formula	symmetry	system	functional	remark	result
hydroxylated (0001) surface of wurtzite ZnO with 5.6 bridging OH groups per nm²	-	C atom (in CH3Zn; bonded to 3 H and Zn) of the adsorbed product of the step O-H* + ZnMe2 → O-ZnMe* + CH4, coverage 0.92 per nm²	PBEsol ΔSCF on r²SCAN+rVV10 geometries	not checked against measurements; the slab has an unscreened polarization field; the product may have lower forms	core-level C 1s binding-energy shift (relative to C bonded to 3 H and Zn in gaseous ZnMe2) -2.47 eV
bare β-Si₃N₄ (101̄0) surface	-	C atom (bonded to 3 H and Si; C-Si 1.86 Å) of intact adsorbed SiMe3Cl, coverage 0.76 per nm²	HSE06 ΔSCF on r²SCAN+rVV10 geometries	not checked against measurements; at best metastable, as a reacted form is lower	C 1s binding energy shift relative to C bonded to 3 H and one Si in gas-phase SiMe3Cl 0.89 eV
bare GaAs(110)	-	C atom (bonded to 3 H and C; one of 2 alike) of intact adsorbed AlMe2(OiPr), coverage 0.74 per nm²	PBEsol ΔSCF on r²SCAN+rVV10 geometries	not checked against measurements	C 1s ΔBE relative to C bound to 3 H and C in gas-phase DMAI -0.77 eV
am-HfO₂ with a surface F concentration of 6.7 at./nm²	-	C atom (bonded to 3 H and C; C-C 1.52 Å) of intact adsorbed Ru(EtCp)2, coverage 0.84 per nm²	r²SCAN ΔSCF on r²SCAN+rVV10 geometries	not checked against measurements; one small patch, and a learned potential made the glass; the surface is metastable, as it has a lower form	core-level C 1s binding-energy shift (relative to C bonded to 3 H and C in gaseous Ru(EtCp)2) -0.27 eV; initial-state part of the C 1s shift (relative to C bonded to 3 H and C in gaseous Ru(EtCp)2) 0.59 eV; final-state (screening) part of the C 1s shift (relative to C bonded to 3 H and C in gaseous Ru(EtCp)2) -0.86 eV
pristine molybdenum (110) substrate	-	C atom (bonded to O and 2 C; one of 2 alike) of intact adsorbed Ru(acac)3, coverage 0.65 per nm²	RPBE ΔSCF on r²SCAN+rVV10 geometries	not checked against measurements; partly dissociated, with a bond stretched by over 18%; at best metastable, as a reacted form is lower; a charge-transfer final state, so the main line may lie higher	E_B(C 1s) + Φ(adsorbate-free surface) − E_B(C 1s of C bonded to 4 H in gas-phase CH₄) -0.56 eV
pristine GaN (101̄0) facet	-	C atom (in C2H6N; bonded to 3 H and N; one of 2 alike) of the adsorbed product of the step Hf(NMe2)4 → Hf(NMe2)3* + NMe2*, coverage 1.01 per nm²	HSE06 ΔSCF on r²SCAN+rVV10 geometries	not checked against measurements; the product may have lower forms	C 1s core-level shift (CLS) vs. C bonded to 3 H and N in gas-phase TDMAH, averaged over 8 such atoms -0.63 eV
dehydrated amorphous SiO₂ with strained, exposed Si sites and 1.4 free OH/nm²	-	C atom (bonded to H and 2 C; C-C 1.36 to 1.44 Å; one of 2 alike) of intact adsorbed MgCp2, coverage 0.69 per nm²	PBEsol ΔSCF on r²SCAN+rVV10 geometries	not checked against measurements; one small patch, and a learned potential made the glass; the surface is metastable, as it has a lower form; partly dissociated, with a bond stretched by over 18%; at best metastable, as a reacted form is lower	C 1s core-level shift (CLS) referenced to the C atom with H, 2 C and Mg neighbors in an isolated MgCp2 molecule 0.67 eV
boron nitride (BN)	F4̄3m	carbon–carbon complex (C_{N}–C_{B}), charge 0, atom: C with 1 C at 1.50 Å and 3 N at 1.53 Å, part of the defect	HSE06 ΔSCF on r²SCAN geometries	such values missed their lab check	ΔE_B(C 1s) relative to C_N (q = -1) 7.84 eV
pristine Cu₂O (111) facet	-	C atom (in C8H21N2Si; bonded to 2 H, N and C; one of 4 alike) of reacted SiH2(NEt2)2 (split into C8H21N2Si (on Cu and O) and H (on Cu)), coverage 0.81 per nm²	HSE06 ΔSCF on r²SCAN+rVV10 geometries	not checked against measurements; another termination may be more stable; the surface is metastable, as it has a lower form; includes a rearrangement of the slab; other products may be lower	core-level C 1s binding-energy shift relative to C bonded to 2 H, N and C in gaseous SiH2(NEt2)2 0.56 eV
pristine cobalt (0001) substrate	-	C atom (bonded to H and 2 C) of intact adsorbed PhSH, coverage 1.19 per nm²	r²SCAN ΔSCF on r²SCAN+rVV10 geometries	not checked against measurements; at best metastable, as a reacted form is lower	core-level C 1s binding-energy shift (relative to C bonded to H and 2 C in gaseous PhSH, 1.39 and 1.39 Å from its heavy neighbours, after adding the adsorbate-free surface's work function) -0.39 eV; initial-state part of the C 1s shift (relative to C bonded to H and 2 C in gaseous PhSH, 1.39 and 1.39 Å from its heavy neighbours, after adding the adsorbate-free surface's work function) 2.45 eV; final-state (screening) part of the C 1s shift (relative to C bonded to H and 2 C in gaseous PhSH, 1.39 and 1.39 Å from its heavy neighbours, after adding the adsorbate-free surface's work function) -2.84 eV
pristine ruthenium (0001) substrate	-	C atom (in C7H9; bonded to H and 2 C, and to Ru of the surface; one of 4 alike) of the adsorbed product of the step Ru(EtCp)2 → Ru(EtCp)* + EtCp*, coverage 0.99 per nm²	PBEsol ΔSCF on r²SCAN+rVV10 geometries	not checked against measurements; the product may have lower forms	core-level C 1s binding-energy shift (relative to C bonded to H, 2 C and Ru in gaseous Ru(EtCp)2, the lower in binding energy of 2 such, after adding the adsorbate-free surface's work function) -0.60 eV
hydroxylated MgO(111) (13.1 bridging OH/nm²)	-	C atom (bonded to 3 H and N; C-N 1.44 Å; one of 2 alike) of intact adsorbed Hf(NMe2)4, coverage 1.09 per nm²	r²SCAN ΔSCF on r²SCAN+rVV10 geometries	not checked against measurements	C 1s core-level shift (CLS) vs. C bonded to 3 H and N in gas-phase TDMAH, averaged over 8 such atoms -2.40 eV; ΔBE_initial(C 1s) vs. C bonded to 3 H and N in gas-phase Hf(NMe2)4, 8-atom mean -1.65 eV; ΔE_FS for C 1s relative to C bonded to 3 H and N in gaseous Hf(NMe2)4, mean of 8 such atoms -0.75 eV
OH/H-terminated Si(100)-(2×1) (one of each per dimer, all OH on the same side of the dimer row)	-	C atom (in a molecule with no bond to the surface; bonded to 3 F and C) of intact adsorbed CF3COOH, coverage 0.85 per nm²	PBEsol ΔSCF on r²SCAN+rVV10 geometries	not checked against measurements; the surface is metastable, as it has a lower form; at best metastable, as a reacted form is lower; less sure, as electrons probably drifted into a level that the hole pulls down	BE(C 1s) − BE(C 1s, C bonded to 3 F and C in CF₃COOH gas) -1.67 eV
pristine platinum (111) substrate	-	C atom (bonded to H, N and C, and to Pt of the surface; one of 2 alike) of intact adsorbed pyridine, coverage 0.94 per nm²	r²SCAN ΔSCF on r²SCAN+rVV10 geometries	not checked against measurements	core-level C 1s binding-energy shift (relative to C bonded to H, N and C in gaseous pyridine, after adding the adsorbate-free surface's work function) -0.62 eV; initial-state part of the C 1s shift (relative to C bonded to H, N and C in gaseous pyridine, after adding the adsorbate-free surface's work function) 2.36 eV; final-state (screening) part of the C 1s shift (relative to C bonded to H, N and C in gaseous pyridine, after adding the adsorbate-free surface's work function) -2.98 eV
pristine TiN (100) facet	-	C atom (bonded to 3 H and N; one of 8 alike) of intact adsorbed Hf(NMe2)4, coverage 0.86 per nm²	r²SCAN ΔSCF on r²SCAN+rVV10 geometries	not checked against measurements; the hole is probably overscreened in this small cell	core-level C 1s binding-energy shift (relative to C bonded to 3 H and N in gaseous Hf(NMe2)4, a mean over 8 such atoms, after adding the adsorbate-free surface's work function) -1.54 eV; final-state (screening) part of the C 1s shift (relative to C bonded to 3 H and N in gaseous Hf(NMe2)4, a mean over 8 such atoms, after adding the adsorbate-free surface's work function) -1.95 eV
pristine tantalum (110) substrate	-	C atom (in C4H12NSi; bonded to 3 H and Si) of reacted SiMe2(NMe2)2 (split into C4H12NSi (on Ta), C2H5N (on Ta) and H (on Ta)), coverage 0.81 per nm²	r²SCAN ΔSCF on r²SCAN+rVV10 geometries	not checked against measurements; other products may be lower	C 1s CLS (reference: C bonded to 3 H and Si in gaseous BDMADMS, adsorbate-free surface WF added) -0.51 eV; initial-state part of the C 1s shift (relative to C bonded to 3 H and Si in gaseous SiMe2(NMe2)2, after adding the adsorbate-free surface's work function) 1.77 eV; final-state (screening) part of the C 1s shift (relative to C bonded to 3 H and Si in gaseous SiMe2(NMe2)2, after adding the adsorbate-free surface's work function) -2.28 eV
amorphous Al₂O₃ with 7.2 OH groups/nm²	-	C atom (bonded to 3 F and C; one of 2 alike) of intact adsorbed hexafluoroacetylacetone (enol), coverage 0.90 per nm²	HSE06 ΔSCF on r²SCAN+rVV10 geometries	not checked against measurements; one small patch, and a learned potential made the glass; the surface is metastable, as it has a lower form; less sure, as electrons probably drifted into a level that the hole pulls down	C 1s chemical shift relative to C bonded to 3 F and C in gas-phase Hhfac, mean of 2 such atoms -0.92 eV
nitrided SiO₂/4H-SiC (polar faces)	-	C atom (bonded to 4 Si at 1.81 to 1.98 Å; 2.8 Å from the defect's centre; 1.3 Å into the 4H-SiC from the interface at the Si face (0001) of 4H-SiC) at interstitial H (charge +1; 1.5 Å into the amorphous SiO2 from the interface at the Si face (0001) of 4H-SiC) in a stack	HSE06 ΔSCF	atoms' shifts narrowly missed their lab check; one small model of the interface; includes a wider rearrangement of the stack; atoms move off their sites	C 1s XPS chemical shift from the mean binding energy in the defect-free 4H-SiC interior 1.10 eV
monoclinic ZrO₂(1̄11) hydroxylated to 4.5 bridged OH groups/nm²	-	C atom (bonded to H and 2 C; one of 4 alike) of intact adsorbed benzotriazole, coverage 0.75 per nm²	PBEsol ΔSCF on r²SCAN+rVV10 geometries	not checked against measurements; at best metastable, as a reacted form is lower; a bond of the surface opens	core-level C 1s binding-energy shift (relative to C bonded to H and 2 C in gaseous benzotriazole, a mean over 4 such atoms) -0.64 eV
pristine (0001) facet of hexagonal-phase La₂O₃	-	C atom (bonded to H, 2 C and Hf; one of 5 alike) of intact adsorbed HfCp(NMe2)3, coverage 0.83 per nm²	PBEsol ΔSCF on r²SCAN+rVV10 geometries	not checked against measurements; a little less sure, as it converged slowly	carbon 1s core-electron binding energy shift (ΔCEBE) relative to C bonded to H, 2 C and Hf in tris(dimethylamino)cyclopentadienyl hafnium vapor -1.00 eV
amorphous Ta2O5 with 4.7 OH per nm²	-	C atom (in C4H13N2OTi; bonded to 3 H and N; C-N 1.44 Å; one of 2 alike) of the adsorbed product of the step O-Ti(NMe2)3* + H2O → O-Ti(NMe2)2(OH)* + HNMe2 (earlier: Ti(NMe2)4 binds at O-H and loses NMe2 as HNMe2), coverage 0.79 per nm²	r²SCAN ΔSCF on r²SCAN+rVV10 geometries	not checked against measurements; one small patch, and a learned potential made the glass; the surface is metastable, as it has a lower form; the product may have lower forms	carbon 1s core-level binding-energy shift relative to C bonded to 3 H and N in gaseous Ti[N(CH3)2]4, mean of 8 atoms of this kind -0.26 eV; initial-state part of the C 1s shift (relative to C bonded to 3 H and N in gaseous Ti(NMe2)4, a mean over 8 such atoms) 0.51 eV; final-state (screening) part of the C 1s shift (relative to C bonded to 3 H and N in gaseous Ti(NMe2)4, a mean over 8 such atoms) -0.77 eV
pristine copper (111) substrate	-	C atom (bonded to 3 H and C; one of 2 alike) of intact adsorbed Et2S, coverage 1.14 per nm²	r²SCAN ΔSCF on r²SCAN+rVV10 geometries	not checked against measurements; the hole is probably overscreened in this small cell	core-level C 1s binding-energy shift (relative to C bonded to 3 H and C in gaseous Et2S, after adding the adsorbate-free surface's work function) -0.37 eV; final-state (screening) part of the C 1s shift (relative to C bonded to 3 H and C in gaseous Et2S, after adding the adsorbate-free surface's work function) -1.85 eV
hydroxylated bixbyite In2O3(111), with 3.4 bridging OH per nm²	-	C atom (in C2H6In; bonded to 3 H and In; C-In 2.17 Å) of the adsorbed product of the step O-H* + InMe3 → O-InMe2* + CH4, coverage 0.56 per nm²	PBEsol ΔSCF on r²SCAN+rVV10 geometries	not checked against measurements; the product may have lower forms	C 1s core-level shift relative to C bonded to 3 H and In in gas-phase InMe3 -1.04 eV
gaseous ethanethiol (EtSH)	-	C atom (bonded to 2 H, C and S), isolated molecule	CCSD(T) with a fixed core hole on r²SCAN+rVV10 geometries	-	C 1s BE shift from C with 4 bonded H neighbors in CH₄ vapor 0.58 eV
adsorbate-free Ge(100) with buckled Ge-Ge dimers in a p(2×2) arrangement	-	C atom (in C4H10Ga; bonded to 2 H, C and Ga; one of 2 alike) of reacted GaEt3 (split into C4H10Ga (on Ge) and C2H5 (on Ge)), coverage 0.78 per nm²	HSE06 ΔSCF on r²SCAN+rVV10 geometries	not checked against measurements; other products may be lower	C 1s BE shift from C bonded to 2 H, C and Ga in gaseous GaEt3 -1.40 eV
pristine tungsten (110) substrate	-	C atom (bonded to 3 H and C; one of 3 alike) of intact adsorbed NEt3, coverage 0.88 per nm²	r²SCAN ΔSCF on r²SCAN+rVV10 geometries	not checked against measurements; the hole is probably overscreened in this small cell; a charge-transfer final state, so the main line may lie higher	core-level C 1s binding-energy shift (relative to C bonded to 3 H and C in gaseous NEt3, after adding the adsorbate-free surface's work function) 0.21 eV; final-state (screening) part of the C 1s shift (relative to C bonded to 3 H and C in gaseous NEt3, after adding the adsorbate-free surface's work function) -1.67 eV
4H-SiC	P63mc	S on C's site next to a vacancy of C, 4H polytype, charge 0, on the C site with 4 Si at 1.88 to 1.90 Å, atom: C with 4 Si at 1.86 to 2.20 Å, 3.0 Å from the defect	r²SCAN ΔSCF	such values missed their lab check	C 1s binding energy shift with respect to the corresponding site in the pristine bulk -0.51 eV; C 1s core-level shift with respect to the site-averaged pristine bulk value -0.48 eV; initial-state C 1s binding-energy shift with respect to the corresponding site in the pristine crystal -0.19 eV; core-hole screening component of the carbon 1s XPS chemical shift vs. the same crystallographic site in the defect-free crystal -0.32 eV
hafnium zirconate (HfZrO₄)	Pc	gallium–carbon complex (Ga_{Hf}–C_{O}), polar orthorhombic phase, Hf and Zr in alternate (001) planes, charge +1, on the O site with 2 Hf at 2.12 to 2.24 Å and 2 Zr at 2.15 to 2.26 Å, atom: C with 2 O at 1.46 to 1.50 Å, 1 Ga at 1.93 Å and 2 Zr at 2.36 to 2.79 Å, part of the defect	r²SCAN ΔSCF	such values missed their lab check	ΔE_B(C 1s) relative to C_O (q = -2) 5.72 eV; initial-state contribution to the C 1s core-level shift relative to substitutional C on the O site in charge state -2 5.21 eV; final-state contribution to the C 1s core-level shift relative to C on the O site in charge state -2 0.51 eV
bare, unpassivated (101) surface of the anatase polymorph of TiO₂	-	C atom (bonded to H and 2 C; one of 3 alike) of intact adsorbed pyridine, coverage 0.86 per nm²	HSE06 ΔSCF on r²SCAN+rVV10 geometries	not checked against measurements	C 1s core-electron binding-energy shift relative to C bonded to H and 2 C in pyridine vapor, mean over 3 such atoms 0.12 eV
bare Ir(111)	-	C atom (in C2H5N; bonded to 3 H and N) of the adsorbed product of the step NMe2* → MeN=CH2* + H* (earlier: NMe2 is adsorbed alone), coverage 0.98 per nm²	RPBE ΔSCF on r²SCAN+rVV10 geometries	not checked against measurements; the product may have lower forms	core-level C 1s binding-energy shift (relative to C bonded to 3 H and N in gaseous HNMe2, after adding the adsorbate-free surface's work function) -1.04 eV
AlN(0001) surface with three F atoms per four surface Al atoms	-	C atom (bonded to 3 H and O) of intact adsorbed MeOH, coverage 1.00 per nm²	HSE06 ΔSCF on r²SCAN+rVV10 geometries	not checked against measurements; the slab has an unscreened polarization field; a bond of the surface opens	C 1s XPS chemical shift from C bound to 3 H and one O in gaseous methanol 0.26 eV
bare Si0.5Ge0.5(100), with buckled dimers (p(2×2))	-	C atom (in C2H5Zn; bonded to 2 H, C and Zn) of reacted ZnEt2 (split into C2H5Zn (on Ge) and C2H5 (on Si)), coverage 0.82 per nm²	PBEsol ΔSCF on r²SCAN+rVV10 geometries	not checked against measurements; one random arrangement of the alloy; other products may be lower	core-level C 1s binding-energy shift relative to C bonded to 2 H, C and Zn in gaseous ZnEt2 -0.74 eV